Computed values

SrPbHf₂O₆ [#38], N replacing O (site 4 of 4), site fraction 1/18
functional: DFT (r2SCAN)
ΔE_sub: 5.3 eV

Cs₂NaLi₃As₂ [#6], Hg replacing Na, site fraction 1/4
functional: hybrid DFT (HSE06)
ΔE_sub: 0.7 eV

SnSSe [#216], Br replacing S, site fraction 1/16
functional: DFT-LDA
remark: doubtful
ΔE_sub: -0.9 eV

L12 Pt₃Ag, Re replacing Pt, site fraction 1/24
functional: hybrid DFT (HSE06)
remark: doubtful
ΔE_sub: 0.7 eV

SrGe2 [R-3m], Sn substituting for Ge (site 1 of 2), 1 in 16
functional: DFT (r2SCAN)
ΔE_sub: 0.0 eV

Cs₄KCuO₂Se [#123], I replacing Se, site fraction 1/4
functional: SevenNet-0 (machine-learned potential)
ΔE_sub: -0.7 eV

In2GaAs2Sb [I-4m2], Hf substituting for In, 1 in 10
functional: DFT (PBEsol)
ΔE_sub: 0.8 eV

Ga₄AlP₂Sb₃ [#160], Zn replacing Ga (site 3 of 4), site fraction 1/16
functional: PBEsol+D3(BJ)
remark: doubtful: it includes the strain energy of another functional's geometry
ΔE_sub: 0.3 eV

V3Co [Pm-3n], Pb substituting for V, 1 in 24
functional: SevenNet-0 (machine-learned potential)
ΔE_sub: 2.8 eV

Fr₂LaAgBr₆ [#225], Se replacing Br, site fraction 1/18
functional: r2SCAN+D3(BJ)-ATM
ΔE_sub: 2.7 eV

HfZr3O [R-3m], S substituting for O, 1 in 7
functional: DFT (PBEsol)
ΔE_sub: 2.9 eV

LaMnGe [#129], Sn replacing Ge, site fraction 1/8
functional: PET-OMat-S (machine-learned potential)
ΔE_sub: 0.5 eV

TiSe [#187], S replacing Se, site fraction 1/18
functional: hybrid DFT (HSE06)
remark: doubtful: it includes the strain energy of another functional's geometry
ΔE_sub: -0.6 eV

Mg₄Au₂Ag₃ [#164], Hg replacing Ag (14-fold site), site fraction 1/12
functional: WC
remark: doubtful: it includes the strain energy of another functional's geometry
ΔE_sub: -0.3 eV

Ga₆PAs₅ [#6], Sn replacing Ga (site 3 of 6), site fraction 1/12
functional: DFT (PBEsol)
remark: doubtful
ΔE_sub: 1.2 eV

Y₂Pd₄ZnSi₃ [#115], Ag replacing Zn, site fraction 1/4
functional: r2SCAN+SOC
remark: doubtful: it includes the strain energy of another functional's geometry
ΔE_sub: 1.1 eV

K₃BAs₂ [#15], S replacing As, site fraction 1/8
functional: vdW-DF2
remark: doubtful: it includes the strain energy of another functional's geometry
ΔE_sub: -0.6 eV

ScHf₃Al₈ [#8], Tl replacing Al (site 2 of 4), site fraction 1/24
functional: DFT (r2SCAN)
ΔE_sub: 1.9 eV

Sc₂Hf₃N₄ [#164], W replacing Hf (3-fold site), site fraction 1/12
functional: BEEF-vdW
remark: doubtful: it includes the strain energy of another functional's geometry
ΔE_sub: 1.3 eV

TiMo₂ [#139], Hf replacing Ti, site fraction 1/9
functional: MACE-MPA-0 (machine-learned potential)
ΔE_sub: 0.2 eV

chalcopyrite ZnSnP2 [I-42d], Cr substituting for Sn, 1 in 8
functional: r2SCAN+rVV10
ΔE_sub: 0.8 eV

stannite Cu₂HgSnSe₄ [#121], Cd replacing Cu, site fraction 1/8
functional: PET-OMAD-S (machine-learned potential)
ΔE_sub: -0.3 eV

TiIrCo₄ [#216], Rh replacing Co, site fraction 1/16
functional: DFT (r2SCAN)
remark: doubtful
ΔE_sub: 0.3 eV

CuAu-ordered CuInS2 [P-4m2], Ag substituting for In, 1 in 8
functional: DFT (r2SCAN)
ΔE_sub: 1.9 eV

sinoite (Si₂N₂O), Mn replacing Si, site fraction 1/16
functional: hybrid DFT (HSE06)
ΔE_sub: 4.9 eV

Ca₂AlGeAs [#2], Pb replacing As, site fraction 1/6
functional: DFT (r2SCAN)
ΔE_sub: 2.5 eV

monoclinic LaTaO₄, Sr replacing La, site fraction 1/4
functional: hybrid DFT (HSE06)
remark: doubtful: it includes the strain energy of another functional's geometry
ΔE_sub: 4.5 eV

Sc₄As₃Te [#194], Pb replacing As (site 1 of 2), site fraction 1/18
functional: DFT (r2SCAN)
ΔE_sub: 2.7 eV

KNbO₃ [#6], La replacing K, site fraction 1/6
functional: DFT-LDA
remark: doubtful: it includes the strain energy of another functional's geometry
ΔE_sub: -3.7 eV

La₂PdCu₃As₄ [#21], Au replacing Cu (4-fold site), site fraction 1/9
functional: PET-OMAD-S (machine-learned potential)
ΔE_sub: 0.0 eV

Y₂Rh₃GaGe₄ [#115], In replacing Ga, site fraction 1/4
functional: r2SCAN+rVV10+SOC
remark: doubtful: it includes the strain energy of another functional's geometry
ΔE_sub: 0.3 eV

ScTiNi [#62], Zr replacing Sc, site fraction 1/8
functional: vdW-DF-cx
remark: doubtful: it includes the strain energy of another functional's geometry
ΔE_sub: 0.2 eV